First-principles data

amorphous Ga-Zn mixed oxide with a molar Ga-to-Zn ratio of 1:2, Zn atom (bonded to 4 O; 3.32 Å from the defect) at an O vacancy (charge +2; the missing O was bonded to 1 Ga and 3 Zn; nearest metals Zn at 2.3 Å, Zn at 2.8 Å, Zn at 3.3 Å, Zn at 3.3 Å and Zn at 3.6 Å)
functional: HSE06 on r2SCAN geometries
remark: such values missed their lab check; a learned potential made the glass; includes a lasting rearrangement of the glass
quadrupole coupling C_Q of ⁶⁷Zn: 21.6 MHz

gaseous Sb(NHMe)3, name: tris(methylamido)antimony
functional: ωB97M-V//ωB97X-D3(BJ)
remark: not checked against measurements
vertical ionization energy: 8.08 eV
adiabatic ionization energy: 7.54 eV